According to r2SCAN+D3(BJ), I4BrF3 in Imm2 has a density of 4.317 g/cm3, an average nearest-neighbor distance of 2.224 angstrom, a cell length a of 7.205 angstrom, a lattice parameter b of 15.63 angstrom, a unit-cell parameter c of 4.404 angstrom and a mean bond length at the Br site for 2-fold coordination of 2.611 angstrom.
At the r2SCAN level, BaTiN2 in #129 shows a density of 5.546 g/cm3, an average nearest-neighbor distance of 2.136 angstrom, a cell length a of 3.985 angstrom, a unit-cell parameter c of 8.039 angstrom and a mean Ti-site bond distance (CN = 5) of 2.036 angstrom.
According to r2SCAN, ZnCuP in P-62m, #189 has a density of 6.343 g/cm3, an average nearest-neighbor distance of 2.405 angstrom, a cell length a of 6.274 angstrom, a unit-cell parameter c of 3.683 angstrom and a mean Zn-site bond distance (CN = 15) of 2.906 angstrom.
At the PBEsol level, LiCrO$_2$ in P2/c, #13 shows a density of 4.459 g/cm3, an average nearest-neighbor distance of 1.965 angstrom, a cell length a of 2.840 angstrom, a lattice parameter b of 6.026 angstrom, a unit-cell parameter c of 4.819 angstrom and an interaxial angle β in the conventional cell of 124.8 deg.
According to PBEsol, Cs2RbRhF6 in R-3 has a density of 4.859 g/cm3, an average nearest-neighbor distance of 2.276 angstrom, a cell length a of 6.527 angstrom, a unit-cell parameter c of 15.79 angstrom, a mean bond length at the Cs site for 6-fold coordination of 3.174 angstrom and a mean bond length at the Rb site for 6-fold coordination of 2.623 angstrom.
According to r2SCAN, CaLiYIn in F-43m, #216 has a density of 3.846 g/cm3, an average nearest-neighbor distance of 3.276 angstrom, a cell length a of 7.565 angstrom and a mean Y-site bond distance (CN = 8) of 3.276 angstrom.
At the r2SCAN level, ZrPt$_2$ in Immm, #71 shows a density of 15.25 g/cm3, an average nearest-neighbor distance of 2.802 angstrom, a cell length a of 3.475 angstrom, a lattice parameter b of 3.477 angstrom, a unit-cell parameter c of 8.678 angstrom and a mean Zr-site bond distance (CN = 12) of 2.954 angstrom.
According to r2SCAN, Ra$_2$Fe$_4$AsP$_3$ in Amm2, #38 has a density of 7.394 g/cm3, an average nearest-neighbor distance of 2.442 angstrom, a cell length a of 5.432 angstrom, a lattice parameter b of 5.431 angstrom, a unit-cell parameter c of 12.84 angstrom and a mean Fe-site bond distance (CN = 8) of 2.466 angstrom.